Computed values

When the gas-phase reaction BiMe2(CF3) → BiMe2 + CF3 is calculated with a collision-limit estimate on CCSD(T)//PBE0-D3(BJ) (remark: not checked against measurements), the upper limit of log10 k∞ (k∞ in s⁻¹) at 200 °C is -6.1, the upper limit of log10 k∞ (k∞ in s⁻¹) at 300 °C is -1.8 and the upper limit of log10 k∞ (k∞ in s⁻¹) at 400 °C is 1.2.
When a H interstitial defect in tantalum disilicide [#180] is calculated with PBEsol + defect scattering theory (remark: not checked against measurements), the Δρ0,avg/c in the dilute limit is 3.18 μΩ cm per at.%.
We ran transition-state theory on r2SCAN+rVV10 on the reaction O-H* + Mo(cht)(CO)3 → O-Mo(CO)3(cht·H)* (Mo(cht)(CO)3 = tricarbonyl(cycloheptatriene)molybdenum) at a full inhibitor layer of bis(dimethylamino)dimethylsilane (bound by SiMe2(NMe2)2 + H* → SiC4H12N* + C2H7N; 2.1 per nm²), less one molecule per cell, on amorphous SiO2 surface with an OH density of 4.1 nm⁻² (1.45 nm² cell, gas at 10 Pa) (remark: not checked against measurements; a lower path may exist; one patch of a glass that a learned potential made; the product can fall back, so it assumes a further step that takes 1 s; the reference layer relaxed to a lower form; the slab has a lower form; with estimated vibrations) and found that its log10 of the net rate per site in s⁻¹ at 150 °C, ignoring competing reactions is -13.1, its log10 of the net rate per site in s⁻¹ at 250 °C, ignoring competing reactions is -13.3 and its log10 of the net rate per site in s⁻¹ at 350 °C, ignoring competing reactions is -13.5.
We ran PBEsol on HSE06 geometries on a substitutional As impurity at the Ga site in wurtzite gallium(III) nitride [#186] (charge +1, spin 1/2, about C3v symmetry, nucleus: N with 4 Ga at 1.93 to 1.95 Å, 3.05 Å from the atom with the most spin, mean of 3 alike) (remark: this charge is never the stable one) and found that its ¹⁴N isotropic hyperfine coupling constant is 6.22 MHz, its nitrogen-14 anisotropic hyperfine parameter (A∥ − a)/2 is 0.57 MHz, its quadrupolar coupling constant CQ for nitrogen-14 is -0.14 MHz and its integrated spin magnetization in the atom's Voronoi volume is 0.013 electrons.
We ran DFT (PBEsol) on TiO2:Sb,N (rutile, 1 Sb_Ti + 1 N_O in 8 f.u.) (lowest arrangement found, stress-free, space group Imm2, the ideal rutile cell's axes a ≤ b) (remark: not checked against measurements; functionals disagree on how polar it is; undoped rutile TiO2 comes out much too soft; includes local shifts around the defects) and found that its average polar displacement of Ti along a is 0.014 Å, its mean Ti polar displacement ⟨ub⟩ is 0.014 Å and its mean Ti polar displacement along the c axis is 0.000 Å.
We ran DD-RSH-CAM on a substitutional C impurity at the F site in rutile magnesium fluoride [#136] (remark: this charge state isn't settled) and found that its shortest C–Mg bond length, q = 0 is 2.18 Å, its off-center displacement of C (charge state 0) is 0.07 Å, its shortest C–Mg bond length, q = -1 is 2.03 Å, its off-center displacement of C (charge state -1) is 0.14 Å, its shortest C–Mg bond length, q = -2 is 2.04 Å and its off-center displacement of C (charge state -2) is 0.53 Å.
When the S monovacancy in 4% biaxially tensile-strained freestanding single-layer 2H-MoS2 is calculated with HSE06 hybrid DFT (remark: may be a broken-symmetry spin state; such sites, shapes and spins missed their lab check), the overall spin moment when the charge is +1 is 1 μB.
When the reaction Hf* + 4 F* + 3 Sn(acac)2(g) → Hf vacancy + HfF(acac)3(g) + 3 SnF(acac)(g) at a top Hf atom (originally bonded to 5 F and 1 O) on amorphous HfO2 with 6.7 F per nm² (1.19 nm² cell) is calculated with HSE06-D3(BJ)//r2SCAN+rVV10 (remark: r2SCAN+rVV10 missed its lab check on which materials etch; one patch of a glass that a learned potential made; the surface is metastable, as it has a lower form), the overall reaction energy per atom removed is 3.05 eV.
When the removal of one surface atom as PF3(g) on initially clean InP(110) after adsorption of 12.2 F atoms per nm² (1.47 nm² cell) is calculated with rev-vdW-DF2//r2SCAN+rVV10 (remark: not checked against measurements; a rebuilt layer, which a real surface needn't reach; an upper bound), the removal energy at the easiest site found, with any ligands taken from the surface is 1.33 eV.
We ran r2SCAN+rVV10 on the removal of one surface atom as Mo(g) on clean Mo(110) surface after uptake of 1.2 F atoms/nm² (0.84 nm² cell) (remark: not checked against measurements; an upper bound) and found that its removal energy at the easiest site found, with any ligands taken from the surface is 7.10 eV.
We ran a collision-limit estimate on ωB97M(2)//PBE0-D3(BJ) on the gas-phase reaction MoOBr4 → MoBr4 + O (remark: not checked against measurements) and found that its upper limit of log10 k∞ (k∞ in s⁻¹) at 200 °C is -35.0, its upper limit of log10 k∞ (k∞ in s⁻¹) at 300 °C is -26.0 and its upper limit of log10 k∞ (k∞ in s⁻¹) at 400 °C is -19.6.
We ran ωB97M-V//ωB97X-D3(BJ) on gaseous AsHMe (name: hydrido(methyl)arsenic) and found that its proportion of As 4p character in the extra electron's orbital in the optimised anion structure is 95 % and its √⟨r²⟩ of the excess-electron orbital at the anion's equilibrium structure is 1.8 Å.
When adsorbed AlCl3 on a fluorinated wz-ZnO (10-10) surface carrying 11.9 F atoms per nm² (coverage 0.75 per nm², reacted: split into AlCl2 (on F and O) and Cl (on Zn), 1 Al-Cl bond opened) is calculated with ωB97M-V//r2SCAN+rVV10 (remark: not checked against measurements; counts from the monomer, though the vapour can be largely dimers; the surface is metastable, as it has a lower form; other products may be lower), the reactive adsorption energy relative to the gas-phase molecule (negative = exothermic) is -2.95 eV.
When the gas-phase reaction SiH3(NHiPr) → SiH3(NH2) + propene is calculated with r2SCAN-D4//PBE0-D3(BJ) (remark: not checked against measurements), the enthalpy change of the reaction at 298 K is 68.0 kJ/mol.
We ran CCSD(T)//ωB97X-D3(BJ) on the gas-phase dissociation SiCl2(NMe2) → SiCl2 + NMe2 (remark: not checked against measurements) and found that its D_0 is 2.28 eV.
We ran LAK on an O vacancy in an Mo(110)/amorphous Al2O3/Mo(110) stack with 6.2 more O per nm² (7.5 Å from the electrode's outer plane at interface 2, in the amorphous Al2O3, at a site bonded to 3 Al, 8.9×10¹³ per cm²) (remark: one site in one model; includes a wider rearrangement of the stack; a lone defect's would differ; not checked against measurements) and found that its E_f(EF,electrode) relative to molecular O2 is 6.81 eV, its energy to transfer this site's O into an inner interstitial site of the electrode (negative if energetically favourable) is 5.79 eV and its ΔE_seg of O from this site to the nearer interface (negative = favourable) is 2.75 eV.
We ran rev-vdW-DF2 on the Cl adatom on Si-precovered tetragonal MoSi2(112) (Si termination plus 16.9 Si adatoms/nm²) (1.24 nm² cell) (remark: this method missed its lab check on clean surfaces; the surface itself rearranges; the layer rearranges into a lower form than its reference; the layer has a lower arrangement that the search missed) and found that its adsorption energy E_ads (negative = bound) is -3.87 eV and its weakening of adsorption relative to the clean surface (positive if weaker) is -0.10 eV.
When a Zn atom (bonded to 5 O; 2.44 Å from the defect) at interstitial H (charge +1; as a hydroxyl; nearest metals Ga at 2.2 Å, Zn at 2.4 Å, Zn at 2.5 Å, Zn at 2.6 Å and Ga at 2.7 Å) in amorphous Ga-Zn-O with Ga:Zn = 1:1 is calculated with LAK on r2SCAN geometries (remark: such values missed their lab check; a learned potential made the glass), the ⁶⁷Zn quadrupole coupling constant (C_Q) is 12.7 MHz.
When the jump of one host Al atom into a neighboring Al vacancy in NiAl [Pm-3m] (2.86 Å jump with fractional vector 1, 0, 0) is calculated with DFT (PBEsol) (remark: not checked against measurements), the activation barrier for the jump is 1.36 eV.
We ran r2SCAN+rVV10//rev-vdW-DF2 on the elementary step NH3(ads) + Cl(ads) → NH2(ads) + HCl(ads) on C54-TiSi2(111) with Si termination (remark: the same calculation in rev-vdW-DF2 missed its lab check) and found that its activation barrier with respect to the separately adsorbed reactants is 1.10 eV.
We ran RPBE//rev-vdW-DF2 on the surface reaction CH3C(CH2)CH3* → CH3C(CH)CH3* + H* on the Al-terminated γ-TiAl(110) surface and found that its barrier height from the adsorbed reactant to the transition state is 1.28 eV and its TS energy vs. gas-phase reactant is 1.37 eV.
We ran r2SCAN-D4//ωB97X-D3(BJ) on the gas-phase dissociation AsMe2(iPr) → AsMe(iPr) + CH3 (remark: not checked against measurements) and found that its D_0 is 2.55 eV.
When oxygen interstitial (O_i) in amorphous In-Ga oxide with In:Ga = 1:5 (at a site where it rests at charge 0 as a peroxide ion, with O bonded to Ga at 1.97 Å, Ga at 2.01 Å, and O bonded to Ga at 1.95 Å, In at 2.23 Å, Fermi level at the conduction band minimum, against ½O2) is calculated with r2SCAN meta-GGA (remark: a learned potential made the glass; not checked against measurements, and a related check on crystals missed; a single hole may be bound too weakly; one site in one model), the ΔEf (charge -1) is 0.25 eV.
When the gas-phase dissociative ionization e⁻ + CoEt(CO)3 → CoEt(CO)2⁺ + CO + 2 e⁻ is calculated with B2GP-PLYP-D3(BJ)//ωB97X-D3(BJ) (remark: not checked against measurements; the double hybrid and the other functionals disagree; spin-contaminated), the thermochemical onset at 0 K is 9.57 eV.
When gaseous FeBr(CO)2⁻ (triplet, anion of: bromodicarbonyliron) is calculated with ωB97X-D3(BJ), the E_ZPE is 0.429 eV, the lowest harmonic wavenumber ν̃_min is 57 cm^-1 and the maximum harmonic wavenumber ν̃_max is 2014 cm^-1.
When the gas-phase reaction Ni(dmamp)2 → Ni(dmamp) + dmamp (dmamp: 1-dimethylamino-2-methyl-2-propoxo) is calculated with ωB97M(2)//PBE0-D3(BJ) (remark: not checked against measurements; a ground state's spin is unsure), the DH_298 (bond dissociation enthalpy) is 476.9 kJ/mol.
We ran PBEsol ΔSCF on r2SCAN+rVV10 geometries on a C atom (bonded to 2 H, C and Al; one of 3 alike) of intact adsorbed AlEt3 on OH-terminated amorphous InGaZnO4 (6.9 OH nm⁻²) (coverage 0.86 per nm²) (remark: its lab check passed, but had no case like this; one small patch, and a learned potential made the glass; the surface is metastable, as it has a lower form; at best metastable, as a reacted form is lower) and found that its C 1s XPS binding energy referred to the vacuum level of the surface before adsorption and calibrated to a single measured peak is 287.89 eV.
When the acid dissociation [Si(C3H2O4)(C3H3O4)(OH)(H2O)2] ⇌ [Si(C3H2O4)2(OH)(H2O)]⁻ + H2O + H⁺ in aqueous solution (ligand, in any protonation state: malonate) is calculated with DLPNO-CCSD(T)/CBS//B3LYP-D4 plus ωB97M-V/SMD solvation with no outer waters and a literature proton hydration energy (remark: the same calculation in ωB97M-V/SMD missed its lab check; the method's mean absolute error on like measurements is 4.4 log units), the acidity constant pK_a at 25 °C is -6.9.
We ran HSE06 + Boltzmann transport with a constant mean free path on monoclinic TaS3 [P21/m] (r2SCAN structure, axes b < a < c) (remark: the same calculation in r2SCAN missed its lab check; without dispersion, so weakly bound layers or chains may lie too far apart; so anisotropic that a polycrystal's value can lie far from the mean; numerically unsure, as it hardly conducts in one direction) and found that its apparent carrier concentration from the magnitude of the mean Hall coefficient at 295 K is 0.217 ×10²² cm⁻³.
We ran scalar-relativistic PBE0 on the isolated neutral S–I diatomic system (lowest electronic state found, head-on collision, by centre-of-mass energy) (remark: not checked against measurements) and found that its classical turning point at 1000 eV is 0.583 Å and its classical turning point at 3000 eV is 0.3911 Å.
We ran PBEsol at r2SCAN's lattice on the Ga–H complex (Ga_Si–H_i) in 4H-silicon carbide [#186] (4H polytype, charge 0, C1 symmetry, local vibrational mode: the highest of 3, mainly a stretch of C-H) (remark: rough, as the stretch pulls hard on its neighbours) and found that its vibrational frequency in the harmonic approximation is 2721 cm^-1.
When the surface step WO2Cl2* + SiI3* → WO2Cl* + SiClI3* on the silicon-terminated (112) face of tetragonal WSi2 is calculated with harmonic transition-state theory on RPBE//rev-vdW-DF2 (remark: only an estimate, as no saddle converged; further bonds break past the saddle), the base-10 logarithm of the per-site forward rate constant in s⁻¹ at 200 °C and unit coverages is -3.7, the base-10 logarithm of the per-site forward rate constant in s⁻¹ at 300 °C and unit coverages is -0.9 and the base-10 logarithm of the per-site forward rate constant in s⁻¹ at 400 °C and unit coverages is 1.1.